Compound  Theory  net atoms-in-molecules (AIM) charge of the adsorbate [e]  Work function change upon adsorption at one adsorbate per 1.19 nm² [eV]  Highest harmonic vibrational frequency of the adsorbate [cm⁻¹]
Ir(100) with adsorbed CCCH2CH2CH(O)CO  rev-vdW-DF2  -0.96  -0.68  3005